Calculated properties

Compound & System & Theory & Density of states within about 0.4 eV of the Fermi level [states/eV per atom] \\
\hline
Ti$_{2}$ZnN MAX phase & lithium substituting for zinc, 1 out of 8 & DFT (PBEsol) & 0.591 \\